Simulation summary

- K₃Sc₂CrSe₆ (C2/m): r²SCAN+rVV10 m_e*[010] 2.5 m_e, m_e* at 8° from a 2.6 m_e, electron effective mass m_e* at 8° from the (001) normal 12 m_e
- ThHfN2Se (P21/m): r2SCAN mean atoms-in-molecules (AIM) charge on Th 2.44 e, mean atoms-in-molecules (AIM) charge on Hf 2.34 e, mean atoms-in-molecules (AIM) charge on N -1.75 e, mean atoms-in-molecules (AIM) charge on Se -1.28 e
- AuGa (Pnma): r2SCAN ħω_p 6.32 eV, root-mean-square Fermi velocity 10.6 ×10⁵ m/s, figure of merit ρ_0λ 13.8 ×10⁻¹⁶ Ω m², lowest plasma frequency ω_p 5.33 eV, largest principal value of ω_p 7.32 eV, resistivity scaling figure of merit ρλ for the best axis 10.5 ×10⁻¹⁶ Ω m²
- Ni₅Cu₂Zn (I4/mmm): r2SCAN average QTAIM atomic volume of Ni 11.1 Å^3, average QTAIM atomic volume of Cu 10.9 Å^3, average QTAIM atomic volume of Zn 10.3 Å^3